DFT results

[DD-PBE0 on HSE06 geometries] monoclinic ZrO2 (P21/c), Sc–Sc complex (ScZr–ScZr), charge -1, spin 1/2, about C1 symmetry, nucleus: O with 2 Zr at 2.02 to 2.05 Å and 1 Sc at 2.15 Å, 2.76 Å from the atom with the most spin (remark: this charge is never the stable one): ¹⁷O A_iso = -2.82 MHz, A_dip(¹⁷O) (A∥ = A_iso + 2A_dip) = -4.15 MHz, oxygen-17 quadrupole coupling constant (QCC) = 0.72 MHz, net spin within the atom's Voronoi cell = 0.022 electrons
[HSE06] monoclinic HfO2 (P21/c), Al on Hf's site next to interstitial Li, charge +1, spin 1/2, about C1 symmetry, nucleus: O with 1 Al at 1.90 Å, 1 Li at 2.08 Å and 2 Hf at 2.08 to 2.17 Å, 2.63 Å from the atom with the most spin: ¹⁷O A_iso = -2.38 MHz, A_dip(¹⁷O) (A∥ = A_iso + 2A_dip) = -2.56 MHz, oxygen-17 quadrupole coupling constant (QCC) = 1.54 MHz, ηQ = 0.89, net spin within the atom's Voronoi cell = 0.013 electrons, net p-electron spin within the atom's projector augmented-wave sphere = 0.012 electrons